Na(110) in contact with TiO2-ended BaTiO₃(001) / r2SCAN+rVV10 (remark: this method failed a lab check: a work of adhesion's change between two substrates) / work of separation 1.54 J/m² / work of adhesion (at most twice the metal's surface energy) 0.53 J/m² / contact angle 0 degrees
Ag₃Sn(001) deposited on BaTe₃(101) / r2SCAN+rVV10 with HSE06 band edges (remark: this method failed a lab check: a barrier's change between two metals on one substrate) / electron barrier 0.36 eV / hole barrier 1.02 eV
Pt2Si on InP(001) / r2SCAN with HSE06 band edges (remark: this method failed a lab check: a barrier's change between two contacts on one III–V crystal; this method failed a lab check: a barrier's change between two nitrides or other such compounds on Si or Ge) / electron barrier 0.45 eV / hole barrier 0.88 eV
CuZn(110) in contact with Y₂Si₂O₇(111) / r2SCAN+rVV10 with HSE06 band edges / electron barrier 2.62 eV
NiB(110) deposited on monoclinic HfO₂(111) / r2SCAN+rVV10 / shortest distance across 1.88 Å / interface dipole 0.73 eV
AuSn₄(001) deposited on TiO₂(110) (P4₂/mnm) / r2SCAN+rVV10 with HSE06 band edges (remark: this method failed a lab check: a barrier's change between two metals on one substrate) / electron barrier 0.43 eV / hole barrier 2.94 eV
cubic C(100)/IrP₃(100) junction / r2SCAN+rVV10 with HSE06 band edges / valence offset (film less substrate) -1.68 eV / conduction offset (film less substrate) 2.93 eV
Zn₃Cu gate on SiO₂ / r2SCAN meta-GGA (remark: a learned potential made the glass) / effective work function 4.072 eV / work function of the parted electrode 4.346 eV / unrelaxed work of separation 0.131 J/m²